First-principles data

Sc3ZrN4 (Cmmm) by DFT (r2SCAN) => surface energy of the most stable facet and termination in the N-rich limit 1.43 J m⁻²
HfTaN (P-3m1), rich: N by DFT (r2SCAN) => surface energy of the most stable facet and termination in the N-rich limit 2.09 J m⁻², work function of the most stable termination of the lowest-energy surface in the N-rich limit 3.84 eV
ε-NTa (P-62m), rich: N by DFT (PBEsol) => surface energy of the most stable facet and termination in the N-rich limit 2.38 J m⁻², work function of the most stable termination of the lowest-energy surface in the N-rich limit 4.92 eV
N5Ti8 (P-4m2) by DFT (r2SCAN) => surface energy of the most stable facet and termination in the N-rich limit 1.65 J m⁻²
ZnTi3N2 (P63/mmc) by DFT (r2SCAN) => surface energy of the most stable facet and termination in the N-rich limit 1.71 J m⁻², work function of the most stable termination of the lowest-energy surface in the N-rich limit 3.35 eV
ScTi4N4 (I4/m) by DFT (r2SCAN) => surface energy of the most stable facet and termination in the N-rich limit 1.61 J m⁻², work function of the most stable termination of the lowest-energy surface in the N-rich limit 2.94 eV
N3ZnZr4 (P6_3/mmc) by DFT (r2SCAN) => surface energy of the most stable facet and termination in the N-rich limit 1.57 J m⁻², work function of the most stable termination of the lowest-energy surface in the N-rich limit 4.05 eV
N3YZr2 (P-3m1), rich: N by DFT (r2SCAN) => surface energy of the most stable facet and termination in the N-rich limit 1.45 J m⁻², work function of the most stable termination of the lowest-energy surface in the N-rich limit 1.81 eV